DFT results

compound; symmetry; case; theory; remark; surface formation energy [J/m^2]; lab value
Fe; Fm-3m; (001) surface plane, 5.1 Å thick; DFT-r2SCAN; doubtful: it includes the strain energy of another functional's geometry; 3.8; Fe (phase not stated): mean surface energy = 2.1 J/m² (generally measured just below melting point)
CsCl-type LaHg; Pm-3m; (110) surface, 11.1 Å film; DFT (LDA); doubtful: it includes the strain energy of another functional's geometry; 0.9; -
SrCeO3; P3m1; (11-20) surface plane, 3.9 Å thick; DFT-PBE; -; 0.7; -
Pb3Sn2SeTe4; I4mm; (100) surface, 6.7 Å film; DFT-r2SCAN; doubtful: it includes the strain energy of another functional's geometry; 0.4; -
TaNbC2; C2/m; (010) surface, 7.9 Å film; DFT-PBEsol; -; 3.6; -
VMoGe4; P21/m; (100) surface plane, 18.9 Å thick; DFT-PBEsol; -; 2.0; -
CoNiB2; Pmn21; (100) surface plane, 8.9 Å thick; PET-OMat-S (machine-learned potential); -; 2.7; -
NaCl-type YAs; -; (001) surface plane, 5.7 Å thick; DFT-PBEsol; -; 0.8; -
PtPdGeSi; P21/m; (001) surface plane, 18.2 Å thick; DFT-r2SCAN; doubtful: it includes the strain energy of another functional's geometry; 1.1; -
α-V2O5; Pmmn; (010) surface plane, 11.7 Å thick; DFT-PBEsol; -; 0.7; -
ordered CdS0.5Se0.5; P3m1; (11-20) surface plane, 4.2 Å thick; DFT-PBEsol; -; 0.3; -
ordered W0.75Mo0.25Si2; Cmmm; (010) surface plane, 3.9 Å thick; PET-MAD-S 1.6 (machine-learned potential); -; 2.1; -
Sc2ZnPb; P4/mmm; (110) surface plane, 9.8 Å thick; PET-OMAD-S (machine-learned potential); -; 0.9; -
Ti2WGe6; C222; (001) surface, 6.7 Å film; DFT-PBEsol; -; 1.7; -
tetrataenite (NiFe); -; (110) surface plane, 5.3 Å thick; CHGNet 0.3.0 (machine-learned potential); -; 1.5; -
LaLuO3; P3m1; (11-20) surface plane, 7.5 Å thick; DFT-r2SCAN; doubtful: it includes the strain energy of another functional's geometry; 1.1; -
CaZrNP; R3m; (11-20) surface plane, 5.3 Å thick; DFT-PBE; -; 1.0; -
MoGeO4; Cmmm; (010) surface plane, 6.7 Å thick; SevenNet-0 (machine-learned potential); not the ground state; 0.6; -
wurtzite AlP; P63mc; (11-20) surface, 3.9 Å film; PET-OMAD-S+D3(BJ) (machine-learned potential); -; 1.1; -
TiWSi4; Amm2; (010) surface plane, 5.0 Å thick; DFT-PBEsol; -; 2.1; -
MoSi2-type Hf2Cu; I4/mmm; (110) surface, 6.6 Å film; SevenNet-l3i5 (machine-learned potential); -; 1.4; -
BePdF6; R-3; (11-20) surface plane, 4.8 Å thick; DFT-PBE; -; 0.5; -
ordered Zr0.5Ti0.5O2; I-4m2; (100) surface plane, 5.9 Å thick; MS2; doubtful: it includes the strain energy of another functional's geometry; 0.9; -
TiWAgCu2; I4mm; (110) surface, 7.7 Å film; PET-OMat-S (machine-learned potential); -; 1.6; -
HfPtSi; Pnma; (110) surface plane, 6.7 Å thick; MACE-MPA-0 (machine-learned potential); -; 2.0; -
GeSi3C3Sn; P3m1; (11-20) surface plane, 6.7 Å thick; DFT (LDA); -; 1.1; -
Li7Sn2; Cmmm; (100) surface plane, 9.7 Å thick; DFT-PBE; -; 0.6; -
Ti2CN; C2/m; (010) surface plane, 7.5 Å thick; SevenNet-l3i5 (machine-learned potential); -; 2.9; -
zinc blende ZnS; -; (110) surface plane, 7.6 Å thick; r²SCAN+rVV10; doubtful: it includes the strain energy of another functional's geometry; 0.7; -
GeSc2SeTe3; Imm2; (010) surface, 8.7 Å film; PET-MAD-S 1.6 (machine-learned potential); -; 0.3; -
LaTaN2O; Fmmm; (110) surface, 11.2 Å film; DFT-PBEsol; -; 1.3; -
SnPb3Se2Te2; C2/m; (100) surface plane, 7.2 Å thick; vdW-DF-C09; doubtful: it includes the strain energy of another functional's geometry; 0.6; -